Simulation summary

Zr3AlC2 MAX phase, (10-10) surface plane by r2SCAN+rVV10 → surface energy σ 2.12 J/m^2
Ag2ZnSiTe4 (space group I-4, no. 82), temperature: 300 by Boltzmann equation in r2SCAN+rVV10 → BTE-calculated mean phonon thermal conductivity κph at room temperature using the r²SCAN functional 1.04 W m⁻¹ K⁻¹, minimum over directions of the lattice thermal conductivity κl at room temperature from r2SCAN Boltzmann transport 0.99 W m⁻¹ K⁻¹, κL anisotropy (max/min) at room temperature from the r²SCAN phonon BTE 1.07, ⟨Γ/ω⟩ (phonon BTE, r2SCAN, 300 K) 3.86 %, fractional contribution of intermode tunnelling to κph at room temperature from the phonon Boltzmann equation in r2SCAN 8.89 %
lead-tin yellow type I (Pb2SnO4) (space group P42/mbc, no. 135) by r2SCAN+rVV10 → net magnetization 0.00 μB per atom
FeSi-type RuGe by DFT-HSE06 → HSE06 Fermi surface complexity factor for electrons 9.3, HSE06 conduction-band effective mass in the light-mass direction 2.13 m₀, HSE06 electron effective mass along the heaviest direction 2.13 m₀, minimum vertical separation between the two lowest conduction bands near the CBM (HSE06) 0.07 eV, assured Nv*K* for electrons (HSE06) 7.6, assured DOS mass md* for electrons from HSE06 7.36 m₀